Simulation summary

| Crystal | Space group | System | Functional | Result |
|---|---|---|---|---|
| ScSbGe2Se5 | P3m1 | - | LDA | bulk modulus B 53 GPa |
| 2H-MoTe2 | P63/mmc | sheet, 1 layer | rev-vdW-DF2 | me* 0.58 m_0 |